HSE06 run on triclinic Mg₂ZnCdO₄ (No. 2) finished: computed band gap = 3.09 eV
OFR2 run on PbIn2Se2Te2 (I-4m2) finished: computed band gap = 0.00 eV
MGGAC run on Ir7Pd2 (P-62m), on the lattice of Ni7Pd2 finished: computed band gap = 0.00 eV
AM05 run on trigonal Pt₂Tl₃ (No. 164) finished: computed band gap = 0.00 eV
LDA run on rhombohedral Sn₇S₆Se (No. 148), +1.5% biaxial strain in the (11-20) plane finished: computed band gap = 0.00 eV
HSE06 run on tetragonal KScSe₂ (No. 127) finished: computed band gap = 1.78 eV
WC run on VSi (P213) finished: computed band gap = 0.00 eV
HSE06 run on orthorhombic Fe₇Ni (No. 47), -2.25% biaxial strain in the (001) plane, other dimensions held finished: computed band gap = 0.00 eV
HSE06 run on tetragonal UIr₂Si₂ (No. 129) (remark: not the ground state) finished: computed band gap = 0.00 eV [experiment: band gap 0 eV (CaBe2Ge2 type, a metal, no gap)]
HSE06 run on rhombohedral LaNa₃Se₃ (No. 148) finished: computed band gap = 3.53 eV
LAK run on rhombohedral ordered CdS₀.₈Se₀.₂ (No. 160), +1% biaxial strain in the (0001) plane finished: computed band gap = 1.50 eV
PBEsol run on tetragonal Ta₂MnIn (No. 123) finished: computed band gap = 0.00 eV
B3PW91 run on monoclinic K₃InH₂F₄ (No. 12) finished: computed band gap = 6.93 eV
r2SCAN run on In3AlGaPAs4 (C2), -4.5% biaxial strain in the (100) plane, other dimensions held finished: computed band gap = 1.25 eV
r2SCAN run on tetragonal CrMoO₆ (No. 123) finished: computed band gap = 0.00 eV
r2SCAN run on monoclinic Ag₂SbAlTe₄ (No. 5) finished: computed band gap = 0.88 eV